r²SCAN+rVV10//rev-vdW-DF2 run on reaction of adsorbed Ru(CH₂CHCHCH₂) with adsorbed O to give adsorbed Ru and adsorbed CH₂CHCHCH₂O on the (0001) surface of ruthenium (remark: this method puts whole depositions too far uphill) finished: reaction energy with each species adsorbed separately = 0.97 eV
RPBE//rev-vdW-DF2 run on Langmuir–Hinshelwood step H₂* + F* → HF* + H* on Si-terminated tetragonal WSi₂(112) (remark: not checked against measurements) finished: reaction energy with each species adsorbed separately = 0.96 eV
r²SCAN+rVV10//rev-vdW-DF2 run on dissociation of adsorbed N₂ into 2 adsorbed N atoms on Al/Rh-terminated RhAl(110) (remark: not checked against measurements) finished: reaction energy with each species adsorbed separately = 0.52 eV
rev-vdW-DF2 run on elementary step TiF₄* → TiF₃* + F* on the Al-terminated (110) surface of γ-TiAl (remark: this method puts whole depositions too far uphill) finished: reaction energy with each species adsorbed separately = 0.86 eV
rev-vdW-DF2 run on PF₂_ads → PF_ads + F_ads on silicon-terminated CoSi₂(111) (remark: not checked against measurements) finished: reaction energy with each species adsorbed separately = -0.65 eV
r²SCAN+rVV10 run on amorphous SiO₂ surface with an OH density of 4.1 nm⁻², reaction O-H* + HfCp(NMe2)3 → O-Hf(C5H5)(NMe2)2* + HNMe2 (HfCp(NMe2)3 = (cyclopentadienyl)tris(dimethylamido)hafnium) at a full inhibitor layer of benzotriazole (bound by benzotriazole + OH* → C6H4N3* + H2O; 2.1 per nm²), 1.45 nm² periodic slab model (remark: not checked against measurements; one patch of a glass that a learned potential made; the slab has a lower form) finished: reaction energy before product desorption, relative to the separated reactants = -1.78 eV, ΔEr for non-interacting reactants going to non-interacting products = -1.38 eV
rev-vdW-DF2 run on H* + Ta(C₂H₅)Br₄* → C₂H₆* + TaBr₄* on Al-terminated Al₃Ta(110) (remark: this method puts whole depositions too far uphill) finished: reaction energy with each species adsorbed separately = -1.59 eV
optB88-vdW//rev-vdW-DF2 run on surface reaction CHC(O)CF(O)O_ads → CHCO_ads + OCFO_ads over Cu(111) (remark: not checked against measurements) finished: reaction energy with each species adsorbed separately = -1.53 eV